With PET-OMat-S+D3(BJ) (machine-learned potential), we obtain for MgGeSbAs (I212121, #24) a mean atomic volume of 28 Å^3/atom.

Calculations on the neutral N self-interstitial (N(i)) in In4NAs3 (P-4m2, #115) (cell size N_atoms = 32) with r2SCAN yield a max. displacement of host atoms of 0.631 angstrom.

Calculations on InGaAl2O6 (C2/c) with r²SCAN+D3(BJ) yield a mean atomic volume of 11 Å^3/atom.

Calculations on the YPd7Si2(100) surface (I4/mmm, #139) (d_slab = 4.0 Å) with r2SCAN yield an average nearest-neighbor distance of 2.469 angstrom, a slab thickness between the outermost nuclei of 2.465 angstrom and a min. internuclear distance of 2.387 angstrom.

With r2SCAN, we obtain for the Ti3Mo5(010) surface (C2/m, #12) (d_slab = 6.7 Å) a workfunction of 4.7 eV.

Calculations on Ag2SbAlTe4 (I-4, #82) with revPBE0 yield a calculated largest gap near EF of 1.916 eV and a calculated highest occupied to lowest unoccupied eigenvalue gap of 1.916 eV.

Calculations on BiAsSe3 (R3m, #160) with r2SCAN yield a me* of 0.21 mₑ.

Calculations on the Zr6N2O(001) surface (Pnnm, #58) (d_slab = 14.6 Å) with HISS yield an average DOS within approximately ±0.2 eV of the Fermi level of 0.404 states/eV per atom.

With LDA, we obtain for the La2AuCu(110) surface (Pmn21, #31) (d_slab = 7.9 Å) (remark: doubtful: it includes the strain energy of another functional's geometry) a surface energy per unit area of 1.1 J/m^2.

With LDA, we obtain for a neutral Nb-on-Al antisite (next to 6 Al and 8 Ru) in Nb2Ru7Al5 (P2/m) (28-atom cell) (remark: doubtful: the average over energy may be far from the value at the Fermi level itself, and can even change the other way) an average DOS within approximately ±0.4 eV of the Fermi level of 0.449 states/eV per atom.

Calculations on the (100) surface of AgInSn3 (C2/m) (9.2 Å film) with r²SCAN+SOC yield a calculated band-gap energy of 0.0 eV.

Calculations on Sc4RhPd2Au (R-3m) with HSE06 yield a calculated band-gap energy of 0.0 eV.

With HSE06, we obtain for KCuTe (P-6m2, #187) a calculated largest gap near EF of 1.562 eV and a calculated highest occupied to lowest unoccupied eigenvalue gap of 1.562 eV.

Calculations on the (001) surface of Bi2O2Se (C2/c) (5.7 Å film) with HSE06 yield a calculated minimum direct energy gap of 3.200 eV.

With HSE06, we obtain for substitutional Pd on the Cu site (Pd(Cu)) in anti-ReO3 Cu3N (1/24 substitution) a calculated largest gap near EF of 0.616 eV and a calculated highest occupied to lowest unoccupied eigenvalue gap of 0.000 eV. Experimentally, undoped Cu3N (anti-ReO3, Pm-3m) has an optical gap of 1.92 eV (UV-vis absorption).

Calculations on AgCu3 (P4/nmm, #129) with r2SCAN yield a cell parameter a of 2.757 angstrom, a unit cell dimension c of 13.65 angstrom, a ρ_calc of 9.557 g cm⁻³, an average nearest-neighbor distance of 2.537 angstrom and a min. internuclear distance of 2.477 angstrom.

Calculations on Cr substituting for Se (site 2 of 2) in β-SeO2 (Pmc21) (1 in 8) with LDA (remark: doubtful) yield a calculated largest gap near EF of 1.153 eV.

Calculations on Ni2AuSe3 (P-3m1, #164) with v2-sregTM yield an average DOS within approximately ±0.4 eV of the Fermi level of 0.355 states/eV per atom.

With LDA, we obtain for the PbTe(11-20) surface (P63/mmc, #194) (d_slab = 9.0 Å) (remark: doubtful: it includes the strain energy of another functional's geometry) a surface energy per unit area of 0.5 J/m^2.

With LDA, we obtain for the V5Cr(10-10) surface (P63/mmc, #194) (d_slab = 8.5 Å) a workfunction of 4.0 eV.

With LDA, we obtain for the AuCu4(110) surface (I4/m, #87) (d_slab = 16.5 Å) a calculated band-gap energy of 0.0 eV.

With LAK, we obtain for Co4AlSi3Ge4 (I-42m, #121) (remark: doubtful: it includes the strain energy of another functional's geometry) a formation enthalpy of 0.0 eV atom⁻¹.

With HSE06+SOC, we obtain for CsLiMgS2 (C2/m, #12) a calculated largest gap near EF of 4.243 eV and a calculated highest occupied to lowest unoccupied eigenvalue gap of 4.243 eV.

Calculations on the (001) surface of La3PAs2 (Immm) (12.9 Å film) with LDA (remark: doubtful: it includes the strain energy of another functional's geometry) yield a surface energy per unit area of 1.2 J/m^2.

With HSE06, we obtain for a neutral vacant Pd site (Va(Pd)) in Pd2OCl2 (I41/amd, #141) (cell size N_atoms = 30) a calculated largest gap near EF of 0.810 eV, a calculated highest occupied to lowest unoccupied eigenvalue gap of 0.478 eV, a total magnetization of the cell of 2 μ_B and a maximum site-projected spin moment of 0.501 μ_B.

With HSE06, we obtain for Bi substituting for Si in FeAl3Si2 (Pbcn) (1 in 8) an average DOS within approximately ±0.4 eV of the Fermi level of 0.175 states/eV per atom.

Calculations on substitutional Lu on the La site (Lu(La)) in La2Zn3Al6 (P31m, #157) (1/6 substitution) with rev-vdW-DF2 yield an average DOS within approximately ±0.4 eV of the Fermi level of 0.284 states/eV per atom.

Calculations on the Hg2SiTe4(101) surface (I-42m, #121) (d_slab = 16.7 Å) with HISS yield a calculated band-gap energy of 2.0 eV.

With PET-OMat-S (machine-learned potential), we obtain for W4Ge3Si5 (Amm2, #38) a Hill shear modulus of 143.0 GPa, an isotropic Young's modulus in the Voigt–Reuss–Hill (VRH) scheme of 345.1 GPa and an isotropic Poisson ratio (VRH) of 0.207.

Calculations on W4IrRh3Ni16 (P-43m, #215) with r2SCAN yield an average DOS within approximately ±0.4 eV of the Fermi level of 0.996 states/eV per atom and an energy relative to the composition-weighted average of WRhNi4 and WIrNi4 in their F-43m forms of 0.394 meV atom⁻¹.

Calculations on a sheet of Sb2SSe2 (R-3m, #166) (2L) with TASK yield an ionization potential (IP) of 5.2 eV.

Calculations on a neutral Sb-on-Te antisite (3-fold site) in a sheet of Bi2Sb2Se3Te3 (20-atom cell) with LDA (remark: doubtful: the moment doesn't fit the electron count, so bands are partly filled on this k-mesh) yield a total magnetization of the cell of 0.809 μ_B and a maximum site-projected spin moment of 0.222 μ_B.